alpha-Al2O3 (R-3c), La on Al's site next to a vacancy of O, in its lowest form at each charge by HSE06 (remark: not checked against measurements) -> ΔE^f (q = +2, EF = Ev, hydrostatic, ΔV/V0 = -1.5%) 373 meV, ΔE^f (q = +2, EF = Ev, hydrostatic, ΔV/V0 = +1.5%) -375 meV, strain-induced shift in formation energy under -2% in-plane biaxial strain on (001), q = +2, EF = E_VBM 597 meV, strain-induced shift in formation energy under +2% in-plane biaxial strain on (001), q = +2, EF = E_VBM -314 meV, change in defect formation energy at -1% strain under uniaxial stress along [100] for charge state +2, most favorable orientation, Fermi level at the VBM 90 meV, change in defect formation energy at +1% strain under uniaxial stress along [100] for charge state +2, most favorable orientation, Fermi level at the VBM -72 meV